[r2SCAN+SOC] In2AlN3 [C2/m]: theoretical minimum vertical band gap = 1.754 eV
[PBEsol] MgZrS3 [P1] (remark: doubtful: it relaxed to a cell whose proportions differ from the given one's by over 8%): theoretical minimum vertical band gap = 0.419 eV